Calculated properties

- Zr(OH)3-NHZr(OH)3 + OH⁻ reaction in water (Zr–N cleavage, cluster model of an oxidized Zr nitride surface), hydrolytic pathway, 1 M etchant, 3 added explicit waters: ωB97M-V/C-PCM//B3LYP-D4 (remark: this method missed its lab check; includes the metal's uptake of water; the metal may hold too few waters; forms with a further bridge, which can be much lower, were left out) ΔG of the reactant complex vs. separated reactants (25 °C) -219.6 kJ mol⁻¹, Gibbs free energy of the product complex relative to the separated reactants at 25 °C -232.8 kJ mol⁻¹
- melt-quenched amorphous InGaZnO4 (quench rate 3 K/ps), In atom (neighbours O at 2.06, 2.09, 2.22, 2.23, 2.26 and 2.26 Å; nearest metal Ga at 3.02 Å; 2.8 Å from the defect) at interstitial H (charge +1; as a hydroxyl; nearest metals Ga at 2.5 Å, Zn at 2.7 Å, Zn at 2.7 Å, In at 2.8 Å and Zn at 2.8 Å): HSE06 on r2SCAN geometries (remark: such values missed their lab check, which had only other elements; a learned potential made the glass) ¹¹⁵In nuclear quadrupole coupling constant (C_Q) -293 MHz, quadrupolar asymmetry parameter ηQ 0.27
- reactant complex of the gas-phase oxidative addition Mo(CH2CHCH2)Cp(CO) + NH3 → MoH(CH2CHCH2)(NH2)Cp(CO), in the singlet electronic state: PBE0-D3(BJ)//ωB97X-D3(BJ) (remark: not checked against measurements) enthalpy change from the free reactants at 298 K -117.3 kJ mol⁻¹
- Li + Ag system (two neutral atoms in free space), state: lowest found, energy reference: free atoms: scalar-relativistic ωB97M-V (remark: not checked against measurements) V(r = 0.35 Å) 832.7 eV, V(r = 0.4 Å) 584.0 eV, V(r = 0.45 Å) 420.1 eV, V(r = 0.5 Å) 309.9 eV, V(r = 0.6 Å) 179.9 eV, V(r = 0.7 Å) 110.4 eV
- the aqueous equilibrium [Ru(HO2)(H2O)5]²⁺ + HO2⁻ ⇌ [Ru(HO2)2(H2O)4]⁺ + H2O, ligand, in any protonation state: peroxide: r2SCAN-D4/SMD//B3LYP-D4 with 12 explicit outer waters (remark: the same calculation in ωB97M-V/SMD missed its lab check; the method's mean absolute error on like measurements is 1.9 log units) log10 of the complex formation constant at 25 °C 12.3
- Si/Ti-terminated (131) surface of C54-type TiSi2 containing one Al-on-Ti point defect 0.6 Å deep, indexed with a < b < c: RPBE on rescaled rev-vdW-DF2 geometries (remark: the same calculation in rev-vdW-DF2 missed its lab check on pure metals) formation energy of substitutional Al on the Ti site (referenced to the elemental solids) 1.99 eV, E_segr from a like site at 4.6 Å depth to this site (negative if exothermic) -0.59 eV
- H-transfer step from adsorbed CH4 to the Mo(111) surface, CH4* → CH3* + H*: rev-vdW-DF2 (remark: this method missed its lab check) forward activation barrier from the adsorbed reactant 0.65 eV, ETS − E(gas-phase reactant) 0.46 eV
- Ru(0001) (clean surface), reaction Ru(tmm)(CO)3 → C7H5O3Ru* + H* (by C-H scission; Ru(tmm)(CO)3 = tricarbonyl(trimethylenemethane)ruthenium) at a full inhibitor layer of bis(dimethylamino)dimethylsilane (bound by SiMe2(NMe2)2 → SiC6H17N2* + ½ H2; 1.9 per nm²), lateral cell area: 1.57 nm²: r2SCAN+rVV10 (remark: not checked against measurements; an unconfirmed saddle; the inhibitors move aside, over an unknown barrier) ΔETS (vs. separated reactants) 0.32 eV, transition-state energy relative to the adsorbed state 0.82 eV, ΔE‡ shift of the TS level by the inhibitor (inhibited − uninhibited, best site on each) 3.95 eV